Calculated properties

GGA-PBEsol gives a neutral Ir vacancy defect (next to 10 Ir and 2 Ru) in RuIr₆ intermetallic in C2/m (supercell size: 28 atoms, chemical potential limit: Ru-rich) a defect formation energy of 2.2 eV.

MACE-MPA-0 (machine-learned potential) predicts that a neutral Bi vacancy defect (site 2 of 2) in scandium bismuth aluminum oxide ScBi₂AlO₆ in R3 (30 atoms per supercell, pure elements as reference) has a defect formation energy of 4.7 eV.

r²SCAN predicts that a neutral Zr vacancy defect in a sheet of HfZrS₃Te (36 atoms per supercell, pure elements as reference) has a defect formation energy of 6.5 eV.

PW91 gives a neutral Sn vacancy defect (site 1 of 3) in Au₅CuSn₆ intermetallic in P3̄m1 (36 atoms per supercell, pure elements as reference) (remark: doubtful: it includes the strain energy of another functional's geometry) a defect formation energy of 1.2 eV.

GGA-PBEsol gives a neutral Zr vacancy defect in C15 ZrZn₂ (supercell size: 24 atoms, chemical potential limit: Zr-rich) a defect formation energy of 1.8 eV.

r²SCAN gives a neutral O vacancy (site 2 of 2) in HfZrTi2O8 in I-4 (24-atom cell, from the pure elements) (remark: doubtful: it includes the strain energy of another functional's geometry) a defect formation energy of 6.0 eV.

GGA-PBE predicts that a neutral W-on-Mo antisite in WMoGe₂Si₂ in Amm2 (36 atoms per supercell, pure elements as reference) has a defect formation energy of 0.6 eV.

GGA-PBE gives a neutral Al interstitial in GaAlN2 in P3m1 (under +2% of biaxial strain in the (0001) plane, 32-atom cell, from the pure elements) a defect formation energy of 6.9 eV.